WGeSi (I4mm), (110) slab, 7.0 Å film; PBE; surface energy γ: 1.90 J m⁻²
AuAg (R-3m), (11-20) slab, 4.3 Å film; PET-MAD-S 1.6 (machine-learned potential); surface energy γ: 1.10 J m⁻²
NiCuAl$_{2}$ (P4/mmm), (110) slab, 6.2 Å film; PBEsol (remark: doubtful: it includes the strain energy of another functional's geometry); surface energy γ: 1.54 J m⁻²
indium vanadate-V, (010) slab, 17.2 Å film; PBE; surface energy γ: 0.45 J m⁻²